Simulation summary

| Compound | Space group | Method | Bulk modulus [GPa] |
|---|---|---|---|
| K₃Mn₂O₈ | R3̄m, no. 166 | r²SCAN+U | 33 |